DFT results

| formula | symmetry | system | method | result |
|---|---|---|---|---|
| GdRhZn | Pnma | Gd-155 Moessbauer spectrometry | r2SCAN | δ(Gd) relative to the SmPd<sub>3</sub> source 0.16 mm/s; electric quadrupole interaction parameter eQV_zz for gadolinium 2.45 mm/s; principal EFG component V<sub>zz</sub> at the Gd site 5.57 ×10²¹ V/m²; η<sub>Q</sub>(Gd) 0.21 |
| ScPt2Ga | I4/mmm | - | r2SCAN | reflectance at 450 nm 54 %; reflectance at 550 nm 60 %; reflectance at 633 nm 60 %; reflectance at 650 nm 60 % |
| Sc<sub>2</sub>CrAgC | P4/mmm | - | r2SCAN | L* (CIELAB colour) 72; CIELAB a* 0.00; b* (CIELAB color) 0.00; C* 0.00 |
| Cu<sub>3</sub>Au<sub>8</sub>Ga<sub>2</sub> | P2/m | - | r2SCAN | calculated band gap E<sub>g</sub> 0.00 eV |